amorphous SiO2 with 4.1 OH/nm², reaction O-H* + HfCpCl3 → O-HfCl3* + CpH (HfCpCl3 = trichloro(cyclopentadienyl)hafnium) at a full inhibitor layer of bis(dimethylamino)dimethylsilane (bound by SiMe2(NMe2)2 + H* → SiC4H12N* + C2H7N; 2.1 per nm²), less one molecule per cell,, 1.45 nm² cell, gas at 10 Pa by transition-state theory on optB88-vdW//r2SCAN+rVV10 (remark: not checked against measurements; one patch of a glass that a learned potential made; the reference layer relaxed to a lower form; the slab has a lower form; with estimated vibrations) → common logarithm of the forward reaction rate coefficient (per second, from the adsorbed state) at 250 °C -2.2
inward diffusion of F at the Al/Ni-terminated NiAl(110) surface, 1.4 F atoms/nm², from its most stable site up to 2.15 Å deep to that 2.15 to 4.3 Å deep by RPBE on rescaled rev-vdW-DF2 geometries (remark: not checked against measurements) → zero-point-exclusive overall barrier height 0.41 eV
gas-phase reaction TaCl(NMe2)4 → TaCl(NMe2)3 + NMe2 by a collision-limit estimate on r2SCAN-D4//PBE0-D3(BJ) (remark: not checked against measurements) → upper limit of log10 k∞ (k∞ in s⁻¹) at 200 °C -10.5, upper limit of log10 k∞ (k∞ in s⁻¹) at 300 °C -5.2, upper limit of log10 k∞ (k∞ in s⁻¹) at 400 °C -1.5
antiparallel bilayer of InSe sliding from AbbA BaaB to AbbA CbbC stacking, sites lettered from the bottom, anions in capitals by r2SCAN+rVV10 (remark: not checked against measurements) → interlayer binding energy (in AbbA BaaB stacking) 14.70 meV/Å², sliding barrier (out of AbbA BaaB stacking) 18.64 meV per unit cell, sliding barrier per area (out of AbbA BaaB stacking) 1.342 meV/Å², sliding barrier (out of AbbA CbbC stacking) 18.03 meV per unit cell, peak interlayer shear stress (out of AbbA BaaB stacking) 278 MPa
the (31-41) twin boundary in hcp Re by r²SCAN (remark: not checked against measurements) → work of separation 5.33 J m⁻²
W2C [#162], Mo(W) by PBEsol on r2SCAN geometries (remark: not checked against measurements) → Mo impurity formation energy, referenced to bulk Mo and bulk W -0.20 eV
hydroxylated rutile SnO2(110) with terminal OH at 4.7 nm⁻² and bridging OH at 4.7 nm⁻², reaction OH* + CF3COOH → O2CCF3* + H2O (surface group's replacement), 1.29 nm² cell by rev-vdW-DF2//r2SCAN+rVV10 (remark: not checked against measurements; sensitive to the slab's thickness) → ΔE‡ (from the adsorbed state) 0.91 eV, energy of the transition state above the separated reactants 0.14 eV, reverse activation barrier measured from the adsorbed final state 0.74 eV
isolated neutral Sb–Lu atom pair, lowest electronic state found, relative to the separate atoms by scalar-relativistic Hartree-Fock (remark: not checked against measurements) → pair potential V(r) at r = 0.9 Å 438.7 eV, pair potential V(r) at r = 1 Å 281.0 eV, pair potential V(r) at r = 1.1 Å 185.7 eV, pair potential V(r) at r = 1.2 Å 124.5 eV, pair potential V(r) at r = 1.3 Å 84.15 eV, pair potential V(r) at r = 1.4 Å 57.36 eV
an isolated pair of neutral N and Ba atoms, lowest electronic state found, classical scattering by the repulsive part of the potential, N striking Ba at rest, by laboratory energy by scalar-relativistic r2SCAN (remark: not checked against measurements) → nuclear stopping cross section per target atom at a projectile energy of 110 eV 56.7 eV Å², nuclear stopping cross section per target atom at a projectile energy of 331 eV 101 eV Å², nuclear stopping cross section per target atom at a projectile energy of 1102 eV 161 eV Å², nuclear stopping cross section per target atom at a projectile energy of 3306 eV 218 eV Å²
initially clean bixbyite In2O3(111) after adsorption of 5.1 HF/nm², reaction HF(g) → HF(surface, split or whole), 1.78 nm² cell by rev-vdW-DF2//r2SCAN+rVV10 (remark: not checked against measurements; a rebuilt layer, which a real surface needn't reach) → avg. reaction energy, zero to current coverage -1.29 eV, mean differential reaction energy over the coverage step from 3.4 per nm² to this coverage -1.04 eV
Ta(NH)Cl5* → TaCl5* + NH* on TaN(10-11) (ε phase, N-term.) by rev-vdW-DF2 (remark: this method missed its lab check; further bonds break past the saddle) → activation energy from the adsorbed reactant 1.67 eV
gas-phase dissociation Mg(NMe2) → Mg + NMe2 by PBE0-D3(BJ)//ωB97X-D3(BJ) (remark: not checked against measurements) → BDE at 0 K 1.24 eV
defect complex of N_O and H near the interface of amorphous Al2O3 on amorphous InGaZnO4, 2.5 Å into the amorphous InGaZnO4 from interface 1 by r²SCAN (remark: one site in one model; includes a wider rearrangement of the stack; its depth differs with its charge; the passivant doesn't stay bonded at the defect; not checked against measurements) → binding energy versus interstitial H 4.7 Å into amorphous InGaZnO4, positive if bound, p-type limit with E_F at the a-InGaZnO4 VBM -0.32 eV
gaseous Ta(NtBu)I3 by PBE0-D3(BJ) → dipole moment 2.13 D, orbital energy of the HOMO -7.40 eV, calculated frontier orbital energy gap 4.87 eV, zero-point correction 337.6 kJ/mol, standard molar entropy at 298 K 523 J/(mol K), harmonic IR peak position of the most intense band 1339 cm⁻¹
amorphous Si3N4 with 4.3×10¹⁴ cm⁻² NH2 and 4.3×10¹⁴ cm⁻² NH, (cyclopentadienyl)trimethoxohafnium adsorbed, 1.16 nm² cell, gas at 10 Pa by transition-state theory on optB88-vdW//r2SCAN+rVV10 (remark: not checked against measurements; one patch of a glass that a learned potential made; the slab has a lower form) → log₁₀ of the equilibrium fractional surface coverage of the undissociated molecule at 250 °C, reactions excluded -7.1
amorphous indium gallium zinc oxide with an atomic ratio of In:Ga:Zn = 5:1:6, O atom (bonded to 2 In and 2 Zn; 3.92 Å from the defect) at interstitial H (charge -1; as H on metal; nearest metals Zn at 1.7 Å, Zn at 1.7 Å, Zn at 1.8 Å, In at 2.9 Å and Zn at 3.3 Å) by LAK on r2SCAN geometries (remark: such values missed their lab check; a learned potential made the glass; usually not the lowest form at this charge; includes a lasting rearrangement of the glass) → nuclear quadrupole coupling constant C_Q of ¹⁷O -2.27 MHz
HfO2 [Pca21], N on O's site next to a vacancy of O, charge 0, spin 1/2, on the O site with 3 Hf at a mean 2.10 Å and the O site with 4 Hf at a mean 2.18 Å, about C1 symmetry, nucleus: N with 4 Hf at 2.07 to 2.21 Å, part of the defect, 4.47 Å from the atom with the most spin by r2SCAN on HSE06 geometries (remark: the electron may be partly the host's own; the sign means little, as η is near 1) → C_Q(¹⁴N) -0.77 MHz
H-Ge(100) surface (2×1, 1 H on each dimer atom), etch step (*Ge)2(*GeH)GeH + H2O(g) → (*Ge)2(*GeH)Ge(OH) + H2(g) (H2O replacing H), 1.28 nm² cell by r2SCAN+rVV10 → Ge-O distance at the transition state (a bond that the reaction forms) 2.06 Å, H-H distance at the transition state (a bond that the reaction forms) 1.07 Å, scissile O–H bond length in the transition structure 1.19 Å, scissile Ge–H bond length in the transition structure 1.95 Å, lower limit of the transition-state imaginary vibrational frequency 1319 cm⁻¹
aqueous cleavage of the Al-O bond of [Al(OH)3-OSi(OH)3]⁻ (a cluster model of a silicate of Al) by H2O2 (keeping its O-O bond), 3 further explicit waters, etchant at 1 mol/L, a path on which the metal first binds the new group by ωB97M-V/SMD//B3LYP-D4 (remark: this method missed its lab check; the change with temperature is unreliable; the metal has fewer neighbors than in many solids, so may react far more easily than its film; the metal may hold too few waters; ωB97M-V's barriers on metals are below measured ones; forms with a further bridge, which can be much lower, were left out) → ΔG‡ at 80 °C (maximum rise in G from the reactants or any prior minimum) 87.1 kJ/mol, log₁₀(k_TST/s⁻¹) per bond (80 °C, [etchant] = 1 M) 0.0
gas-phase reaction SnF4(NH3) → SnF4 + NH3 by PBE0-D3(BJ) (remark: not checked against measurements) → enthalpy of bond dissociation at 298 K 115.0 kJ/mol, ΔrS(298 K, 1 bar) 134 J/(mol K)
a single W adatom on Mo(110) by transition-state theory on RPBE with r2SCAN+rVV10's prefactor (remark: the same calculation in r2SCAN+rVV10 missed its lab check on barriers) → surface-diffusion hop rate per path, lowest-barrier direction, 25 °C 5.5 s⁻¹, surface-diffusion hop rate per path, lowest-barrier direction, 100 °C 1100 s⁻¹, surface-diffusion hop rate per path, lowest-barrier direction, 250 °C 460000 s⁻¹, surface-diffusion hop rate per path, lowest-barrier direction, 400 °C 1.3e+07 s⁻¹
gaseous SnH3(SiH3)⁻, doublet, anion of: trihydrido(silyl)tin by ωB97X-D3(BJ) (remark: the ion is at best metastable) → zero-point vibrational energy (ZPVE) 1.094 eV, lowest harmonic frequency 140 cm⁻¹, highest harmonic frequency 2102 cm⁻¹
gaseous AlH2(SH), name: dihydrido(sulfanyl)aluminium by B2GP-PLYP-D3(BJ)//ωB97X-D3(BJ) (remark: not checked against measurements) → vertical IE 10.20 eV, adiabatic ionisation energy 9.65 eV, adiabatic electron affinity (EA_a) 0.37 eV, vertical electron detachment energy of the anion 1.21 eV
N DB (backed by 2 Si) near the Si(001)/nitrided SiO2 interface, 2.0 Å into the amorphous SiO2 from interface 2 by HSE (remark: one site in one model; one charge is only metastable; this method missed its lab check) → vertical (Franck–Condon) transition level from charge state 0 to -1, above E_V of Si 0.85 eV, reorganization energy in the final charge state, q = 0 → -1 1.09 eV, ΔQ = (Σ m_i ΔR_i²)^½ between charge states 0 and -1 2.3 amu^½ Å
Ru(PF3)(ads) on CO-precovered Ru(0001) with a CO areal density of 5.9 × 10^14 cm⁻², 1.02 nm² cell by rev-vdW-DF2 (remark: this method missed its lab check on clean surfaces; a bond is so stretched that an adsorbate may be little more than its pieces; a ligand is bound by another atom than usual) → shift in adsorption energy vs. the clean surface (positive if weaker) 0.35 eV
initially clean TiN(100) with 5.6 nm⁻² of N replaced, each by 2 O, reaction N(surface) + O2(g) → 2 O(surface) + 1/2 N2(g), 0.71 nm² cell by rev-vdW-DF2//r2SCAN+rVV10 (remark: not checked against measurements; a rebuilt layer, which a real surface needn't reach) → avg. reaction energy, zero to current coverage -5.93 eV
self-localized holes in the peroxide configuration (q = +2) in an amorphous In-Ga-O network with 1 In to every 5 Ga, on atoms within a few Å of an O site at the top of the valence band, originally bonded to Ga at 1.77 Å, Ga at 1.79 Å, Fermi level at the conduction band minimum, against the perfect film by DD-PBE0 (remark: a learned potential made the glass; not checked against measurements, and a related check on crystals missed; one site in one model) → formation energy of the defect in the +2 charge state 5.41 eV
NMe3 adsorbed on Ir(111), with a quarter layer of O in fcc hollows (2×2), coverage 0.98 per nm², intact by r2SCAN+rVV10 → net QTAIM charge of the adsorbate 0.25 e, Δφ upon adsorption -1.25 eV
amorphous indium gallium zinc oxide with an atomic ratio of In:Ga:Zn = 10:1:1, mean spectrum of 32 random O atoms, defect-free, 1 eV broadening, energy scale calibrated to ZnO's measured peak by LAK with a full core hole on r2SCAN geometries (remark: such values missed their lab check; a learned potential made the glass) → X-ray absorption onset E_onset at the O K edge (0.25 Mb criterion) 531.35 eV, spectral centroid E_c of the oxygen K-edge absorption in the range 528 to 548 eV 538.29 eV, photon energy of the 1st of 2 absorption maxima at the oxygen K edge 533.3 eV, hν at the 2nd of 2 O K-edge absorption maxima 538.2 eV
gaseous germanium tetrafluoride (GeF4), F atom (bonded to Ge; one of 4 alike), isolated molecule by r2SCAN+rVV10 → d_F-Ge 1.69 Å
W (110), bare, MoO2Cl2 adsorbed on a full inhibitor layer of butylphosphonic acid (bound by BuPO3H2 → PC4H10O3* + ½ H2; 5.4 per nm²), less one molecule per cell,, 1.48 nm² cell, gas at 10 Pa by transition-state theory on optB88-vdW//r2SCAN+rVV10 (remark: not checked against measurements; it binds more strongly between the inhibitors; the adsorbed precursor is ionized, so this holds only at about one per cell; the reference layer relaxed to a lower form; with estimated vibrations) → log₁₀ of the equilibrium fractional surface coverage of the undissociated molecule at 400 °C, reactions excluded -2.5
gas-phase O-loss channel [SnOI2]⁺ → [SnI2]⁺ (isomerized) + O by ωB97M-V//ωB97X-D3(BJ) (remark: not checked against measurements) → dissociation energy (T = 0 K) 2.21 eV